When V_Si near the interface in SiO$_2$/4H-SiC model 3, with SiO$_2$ on both polar faces (depth 3.2 Å in 4H-SiC from interface 1, Si-face (0001) 4H-SiC/SiO$_2$, 4-fold C-coordinated site) is calculated with HSE06 hybrid DFT (remark: one site in one model), the spin-only total magnetic moment of the supercell, charge state -4 is 0.00 Bohr magnetons and the R$_{min}$(C-C) across the vacancy (charge -4) is 3.34 Å. When a Ga vacancy near the interface of Si3N4 on the polar faces of Al0.25Ga0.75N (0.7 Å into the Al0.25Ga0.75N from interface 1, the metal face, (0001), of Al0.25Ga0.75N against Si3N4, at a site bonded to 4 N) is calculated with HSE06 hybrid DFT (remark: one site in one model), the spin-only total magnetic moment of the supercell, charge state -1 is 2 Bohr magnetons, the R$_{min}$(N-N) across the vacancy (charge -1) is 3.17 Å and the maximum Hirshfeld spin moment on a single atom (N), charge state -1 is 0.79 Bohr magnetons. When a V_As defect in the vicinity of the interface between HfO$_2$ and the Ga-terminated (001) surface of GaAs (at 4.7 Å into GaAs off interface 1, the cation-terminated GaAs (001) upper face bordering HfO$_2$, with bonds to 4 Ga) is calculated with HSE06 hybrid DFT (remark: one site in one model), the spin-only total magnetic moment of the supercell, charge state +3 is 0.00 Bohr magnetons and the R$_{min}$(Ga-Ga) across the vacancy (charge +3) is 4.84 Å. We ran HSE06 hybrid DFT on an Al vacancy near the interface of SiO2 on the polar faces of Al0.25Ga0.75N (0.6 Å into the Al0.25Ga0.75N from interface 1, the metal face, (0001), of Al0.25Ga0.75N against SiO2, at a site bonded to 3 N + 1 O) (remark: one site in one model) and found that its spin-only total magnetic moment of the supercell, charge state -1 is 2 Bohr magnetons, its d$_{min}$(N-O) across the vacancy, q = -1 is 2.89 Å and its maximum Hirshfeld spin moment on a single atom (N), charge state -1 is 0.76 Bohr magnetons. When an interstitial Co atom in a-SiOₓ (x = 1.75) (total cell charge +1, mean over cells of the lowest-energy site) is calculated with r2SCAN meta-GGA (remark: the glass is a bond-switching model), the N↑ − N↓ is 2 Bohr magnetons. We ran HSE06 hybrid DFT on a near-interface Si vacancy bearing 3 H atoms in the HfO$_2$/Si(001) stack (d = 3.1 Å into Si, interface 1: upper Si(001)/HfO$_2$) (remark: one site in one model) and found that its spin-only total magnetic moment of the supercell, charge state -1 is 0.00 Bohr magnetons. We ran HSE06 hybrid DFT on the arsenic vacancy with 2 added fluorine atoms near the interface of Al$_2$O$_3$ on As-terminated In$_{0.5}$Ga$_{0.5}$As(001) (top interface Al$_2$O$_3$/In$_{0.5}$Ga$_{0.5}$As(001) with As termination, no. 1, 1.1 Å on the In$_{0.5}$Ga$_{0.5}$As side) (remark: one site in one model) and found that its spin-only total magnetic moment of the supercell, charge state 0 is 1 Bohr magnetons and its maximum Hirshfeld spin moment on a single atom (In), charge state 0 is 0.38 Bohr magnetons. When an extra Ni atom in silicon-rich hydrogenated amorphous silicon nitride (SiN:H) with 13% H (charge 0, mean over cells) is calculated with r2SCAN meta-GGA (remark: the glass is a bond-switching model), the total spin moment at the initial state (IS) of the hop is 0.0 Bohr magnetons, the closest-atom distance from Ni at the starting site for migration is 1.85 Å and the E$_{strain}$ of the glass (initial state of migration) is 1.21 eV. We ran HSE06 hybrid DFT on Zn_Hf near the a-HfO$_2$/a-InGa$_3$Zn$_2$O$_8$ interface (a-InGa$_3$Zn$_2$O$_8$ side, 0.1 Å from interface 1, site with 6 O nearest neighbors) (remark: one site in one model) and found that its spin-only total magnetic moment of the supercell, charge state 0 is 0.00 Bohr magnetons, its nearest-neighbour distance of the Zn atom (Zn–O), q = 0 is 1.966 Å and its IAO atomic charge of Zn for the defect in charge state 0 is 1.50 e. When a Ga vacancy near the interface of Al2SiO5 on GaN(0001) (6.1 Å into the GaN from interface 1, the Ga face, (0001), of GaN against Al2SiO5, at a site bonded to 4 N) is calculated with HSE06 hybrid DFT (remark: one site in one model; a broken-symmetry spin state), the spin-only total magnetic moment of the supercell, charge state +1 is 0.00 Bohr magnetons, the R$_{min}$(N-N) across the vacancy (charge +1) is 3.61 Å and the maximum Hirshfeld spin moment on a single atom (N), charge state +1 is -0.76 Bohr magnetons. When an O vacancy with 2 of its neighboring O swapped for 2 N, near the a-La$_2$O$_3$/a-SiO$_2$ interface (0.5 angstroms inside the La$_2$O$_3$ (amorphous) from interface 1) is calculated with HSE06 hybrid DFT (remark: one site in one model), the spin-only total magnetic moment of the supercell, charge state -1 is 1 Bohr magnetons and the maximum Hirshfeld spin moment on a single atom (Si), charge state -1 is 0.40 Bohr magnetons. We ran HSE06 hybrid DFT on a V_O+NH defect near the interface of monoclinic-phase HfO$_2$(001) on amorphous SiO$_2$ (2.0 angstroms inside the SiO$_2$ (amorphous) from interface 1) (remark: one site in one model) and found that its spin-only total magnetic moment of the supercell, charge state 0 is 0.00 Bohr magnetons. We ran HSE06 hybrid DFT on C_S in freestanding 1L WS$_2$ (2H phase, biaxial strain ε = −2%) (remark: such sites, shapes and spins missed their lab check) and found that its net spin magnetic moment (q = 0) is 0.0 Bohr magnetons, its distance from C to the nearest W atom, charge state q = 0 is 2.00 Å, its net atomic charge of C from Bader analysis, charge state 0 is -1.00 e, its net spin magnetic moment (q = -1) is 1 Bohr magnetons, its distance from C to the nearest W atom, charge state q = -1 is 2.04 Å and its net atomic charge of C from Bader analysis, charge state -1 is -1.05 e. When a near-interface Si vacancy bearing 2 H atoms in the HfSiO$_4$/Si(001) stack (d = 3.1 Å into Si, interface 1: upper Si(001)/HfSiO$_4$) is calculated with HSE06 hybrid DFT (remark: one site in one model), the spin-only total magnetic moment of the supercell, charge state +1 is 1 Bohr magnetons and the maximum Hirshfeld spin moment on a single atom (Si), charge state +1 is 0.30 Bohr magnetons. We ran HSE06 hybrid DFT on an O-vacancy–H complex near the SiO$_2$/Si$_{0.75}$Ge$_{0.25}$(001) interface (Si$_{0.75}$Ge$_{0.25}$ strained to Si) (5.6 angstroms inside the SiO$_2$ (amorphous) from interface 1) (remark: one site in one model) and found that its spin-only total magnetic moment of the supercell, charge state 0 is 1 Bohr magnetons, its nearest-neighbour distance of the H atom (H–Si), q = 0 is 1.469 Å, its IAO atomic charge of H for the defect in charge state 0 is -0.19 e and its maximum Hirshfeld spin moment on a single atom (Si), charge state 0 is 0.62 Bohr magnetons. We ran RPBE-D3(0) on r²SCAN+rVV10 geometries on one F atom on free-standing graphene with a four-atom hole (one C and its three neighbours) whose 6 rim atoms each carry one H (translocation transition state) and found that its total m$_{spin}$ is 1 Bohr magnetons. When one N atom on free-standing graphene with a divacancy whose 4 rim atoms each carry one H (at the landing position) is calculated with rev-vdW-DF2 on r²SCAN+rVV10 geometries (remark: an electronic state is unsure), the total m$_{spin}$ is 0.93 Bohr magnetons, the magnitude of the largest atomic moment opposing the main one, in its PAW sphere is 0.11 Bohr magnetons and the magnitude of the largest atomic moment in its PAW sphere is 0.40 Bohr magnetons. When Sn on Ga's site near the interface of amorphous Al2O3 on amorphous InGa3Zn2O8 (6.3 Å into the amorphous InGa3Zn2O8 from interface 1, at a site bonded to 4 O) is calculated with HSE06 hybrid DFT (remark: one site in one model), the spin-only total magnetic moment of the supercell, charge state +1 is 0.00 Bohr magnetons, the nearest-neighbour distance of the Sn atom (Sn–O), q = +1 is 1.981 Å and the IAO atomic charge of Sn for the defect in charge state +1 is 1.74 e. We ran HSE06 hybrid DFT on the Ni adatom defect in free-standing monolayer WTe$_2$ (2H phase) (remark: the same atoms are lower as another defect; such sites, shapes and spins missed their lab check) and found that its net spin magnetic moment (q = 0) is 0.0 Bohr magnetons, its distance from Ni to the nearest Te atom, charge state q = 0 is 2.36 Å, its vertical height of Ni above the outermost atomic layer of the monolayer, charge state 0 is 0.93 Å and its net atomic charge of Ni from Bader analysis, charge state 0 is -0.11 e. We ran HSE06 hybrid DFT on a near-interface Si vacancy bearing 3 H atoms in the Si$_4$O$_5$N$_2$/Si(001) stack (z = 3.4 Å into Si, with z = 0 at interface 1) (remark: one site in one model) and found that its spin-only total magnetic moment of the supercell, charge state +1 is 0.00 Bohr magnetons. When Si at the Ge site of monolayer GeS in its puckered, phosphorene-type phase (free-standing) is calculated with HSE06 hybrid DFT (remark: such sites, shapes and spins missed their lab check), the net spin magnetic moment (q = 0) is 0.0 Bohr magnetons, the distance from Si to the nearest S atom, charge state q = 0 is 2.09 Å, the net atomic charge of Si from Bader analysis, charge state 0 is 1.76 e, the net spin magnetic moment (q = -1) is 1 Bohr magnetons, the distance from Si to the nearest S atom, charge state q = -1 is 2.11 Å and the net atomic charge of Si from Bader analysis, charge state -1 is 1.73 e. We ran HSE06 hybrid DFT on an O interstitial near the Al$_2$O$_3$/Al$_{0.25}$Ga$_{0.75}$N(0001) interface (0.9 Å into the amorphous Al2O3 from interface 1, the Ga face, (0001), of Al0.25Ga0.75N against Al2O3, bonded to 3 Al at charge +1, bonded to 3 Al at charge -2) (remark: one site in one model; the defect moves or rebonds away from this site; its depth differs with its charge) and found that its spin-only total magnetic moment of the supercell, charge state +1 is 1 Bohr magnetons, its nearest-neighbour distance of the O atom (O–Al), q = +1 is 1.764 Å, its IAO atomic charge of O for the defect in charge state +1 is -0.87 e and its maximum Hirshfeld spin moment on a single atom (N), charge state +1 is 0.68 Bohr magnetons. When interstitial H near the amorphous Al$_2$O$_3$/β-Ga$_2$O$_3$($\bar{2}$01) interface (5.0 Å into the β-Ga2O3 from interface 2, bonded to 1 O at charge +1, bonded to 2 Ga at charge -1) is calculated with HSE06 hybrid DFT (remark: one site in one model), the spin-only total magnetic moment of the supercell, charge state -1 is 0.00 Bohr magnetons, the nearest-neighbour distance of the H atom (H–Ga), q = -1 is 1.685 Å and the IAO atomic charge of H for the defect in charge state -1 is -0.16 e. We ran HSE06 hybrid DFT on interstitial H near the GeO$_2$/Ge(001) interface (0.1 Å into the Ge from interface 2, bonded to 1 O at charge +1, bonded to 1 O at charge -1) (remark: one site in one model; the H stays a proton, with its electrons on the stack's own atoms) and found that its spin-only total magnetic moment of the supercell, charge state 0 is 1 Bohr magnetons, its nearest-neighbour distance of the H atom (H–O), q = 0 is 0.961 Å, its IAO atomic charge of H for the defect in charge state 0 is 0.40 e and its maximum Hirshfeld spin moment on a single atom (Ge), charge state 0 is 0.43 Bohr magnetons.